Computed values

- Si2GeN4 [P2_1/m, monoclinic]: rev-vdW-DF2 (remark: doubtful: it includes the strain energy of another functional's geometry) energy of formation -0.83 eV/atom
- IrAl2 [P-62m]: PET-OMAD-S (machine-learned potential) volume 14.3 Å³/atom
- IrB, (100) slab, slab thickness of about 8 Å: TM (remark: doubtful) density of states within about 0.2 eV of the Fermi level 0.489 states/eV per atom
- CuBiS2(100) surface [Fdd2, orthorhombic], film 9.5 angstroms in thickness: hybrid DFT (HSE06) computed band gap 1.54 eV; vs experimental value: bulk CuBiS2 (Pnma): band gap = 1.65 eV